Computed values

r2SCAN meta-GGA run on Gd2RuPd in #225 finished: net magnetization = 3.54 Bohr magnetons per atom
HSE06 hybrid DFT run on ZnBeTe2 in Pna21 finished: net magnetization = 0.00 Bohr magnetons per atom
r2SCAN+rVV10 run on Ag2PbO2 in C2/c finished: net magnetization = 0.00 Bohr magnetons per atom
r2SCAN+rVV10 run on Nb3Rh2In2 in #139 finished: net magnetization = 0.00 Bohr magnetons per atom
r2SCAN+rVV10 run on Ge9As in #156 finished: net magnetization = 0.00 Bohr magnetons per atom
r2SCAN meta-GGA run on Ba2InO3F in P4/nmm finished: net magnetization = 0.00 Bohr magnetons per atom
DFT (PBE) run on PtGe2 in Pnnm finished: net magnetization = 0.00 Bohr magnetons per atom
DFT (PBE) run on Ba3Mg4Si4 in I4/mmm finished: net magnetization = 0.00 Bohr magnetons per atom